At the HSE06 with spin-orbit coupling level, PbCO3 [#186] shows an excess of the least direct gap over the band gap with spin-orbit coupling in HSE06 of 0.09 eV, a valley splitting of the valence edge in HSE06 of 11 meV and a share of Rashba's pattern in the conduction edge's spins in HSE06 of 100 %.